Calculations on Y$_{6}$C$_{3}$Se$_{2}$S [C2/m] ((001) biaxial strain, ε = +1%) with r²SCAN+D3(BJ)-ATM yield a mean atomic volume of 20 Å³ per atom.
Calculations on CuAl3As2S2 [P-4m2] with DFT (r2SCAN) yield a hole effective mass (harmonic mean over directions) of 0.592 m_0.